Task: estimate the LAK on r2SCAN geometries result for an O atom (bonded to 3 In and 1 Ga; 3.45 Å from the defect) at an O vacancy (charge +2; the missing O was bonded to 2 In and 1 Ga; nearest metals In at 1.9 Å, In at 2.3 Å, Ga at 2.6 Å, Ga at 3.1 Å and In at 3.2 Å) in indium gallium oxide (amorphous, 1 In per 1 Ga) (remark: such values missed their lab check; a learned potential made the glass).
Answer: quadrupole coupling C_Q of ¹⁷O -2.52 MHz

Task: estimate the LAK on r2SCAN geometries result for an O atom (bonded to 2 In and 2 Zn; 3.09 Å from the defect) at an O vacancy (charge +2; the missing O was bonded to 1 In and 3 Zn; nearest metals Zn at 1.8 Å, In at 2.5 Å, Zn at 2.5 Å, Zn at 2.6 Å and In at 3.3 Å) in indium zinc oxide (amorphous, 1 In per 2 Zn) (remark: such values missed their lab check; a learned potential made the glass; includes a lasting rearrangement of the glass).
Answer: quadrupole coupling C_Q of ¹⁷O 1.36 MHz

Q: What does r2SCAN with semicore states give for an O atom (bonded to 4 In at 2.13 to 2.27 Å) in indium gallium oxide (amorphous, 2 In per 1 Ga) (non-defective cell, melt-quench realization 7) (remark: such values missed their lab check; a learned potential made the glass)?
A: The quadrupole coupling C_Q of ¹⁷O is -1.55 MHz.

Task: estimate the HSE06 on r2SCAN geometries result for an O atom (bonded to 2 Ga and 1 Zn; 3.96 Å from the defect) (the higher in coupling of 2 such) at interstitial H (charge -1; as a hydroxyl; nearest metals Ga at 2.5 Å, Zn at 2.5 Å, In at 3.0 Å, In at 3.0 Å and Ga at 3.0 Å) in amorphous indium gallium zinc oxide with an atomic ratio of In:Ga:Zn = 1:3:6 (remark: such values missed their lab check; a learned potential made the glass; it may ionize in a larger cell; metals trap two of the electrons, and in HSE06 such forms are almost never as stable as charge +1).
Answer: quadrupole coupling C_Q of ¹⁷O 5.61 MHz

Q: What does HSE06 on r2SCAN geometries give for an O atom (bonded to 4 Zn; 2.69 Å from the defect) at interstitial H (charge +1; as a hydroxyl; nearest metals Zn at 2.4 Å, Zn at 2.5 Å, Zn at 2.5 Å, Zn at 2.6 Å and Zn at 2.6 Å) in indium zinc oxide (amorphous, 1 In per 5 Zn) (remark: such values missed their lab check; a learned potential made the glass; includes a lasting rearrangement of the glass)?
A: The quadrupole coupling C_Q of ¹⁷O is -1.56 MHz.

Q: What does HSE06 on r2SCAN geometries give for an O atom (neighbours Zn at 1.86 Å (which has 4 O), Zn at 1.93 Å (4 O), In at 2.08 Å (4 O); 2.63 Å from the defect) at an O vacancy holding one H (charge -1; as H on metal; the missing O was bonded to 1 In, 1 Ga and 1 Zn; nearest metals Ga at 1.6 Å, Zn at 1.7 Å, In at 2.5 Å, Zn at 3.2 Å and Ga at 3.2 Å) in amorphous indium gallium zinc oxide with an atomic ratio of In:Ga:Zn = 1:2:1 (remark: such values missed their lab check; a learned potential made the glass; metals trap two of the electrons, and in HSE06 such forms are almost never as stable as charge +1)?
A: The quadrupole coupling C_Q of ¹⁷O is 4.53 MHz and the field-gradient asymmetry η is 0.29.

Q: What does LAK on r2SCAN geometries give for an O atom (bonded to 1 Ga and 2 Zn; 3.07 Å from the defect) at an O vacancy with one H 2.8 Å away (charge -1; as H on metal; the missing O was bonded to 4 In; the metals nearest to the vacant site are In at 1.7 Å, In at 2.0 Å, In at 2.2 Å, In at 2.4 Å and Ga at 3.4 Å) in amorphous indium gallium zinc oxide with an atomic ratio of In:Ga:Zn = 3:2:1 (remark: such values missed their lab check; a learned potential made the glass; it may ionize in a larger cell; metals trap two of the electrons, and in HSE06 such forms are almost never as stable as charge +1)?
A: The quadrupole coupling C_Q of ¹⁷O is 4.55 MHz.

Task: estimate the LAK on r2SCAN geometries result for an O atom (bonded to 4 In; 2.93 Å from the defect) at an O vacancy holding one H (charge +1; as H on metal; the missing O was bonded to 2 In, 1 Ga and 1 Zn; nearest metals Ga at 1.8 Å, Zn at 2.3 Å, In at 2.6 Å, In at 2.9 Å and In at 3.1 Å) in amorphous In-Ga-Zn oxide (In:Ga:Zn = 3:1:1) (remark: such values missed their lab check; a learned potential made the glass).
Answer: quadrupole coupling C_Q of ¹⁷O 1.82 MHz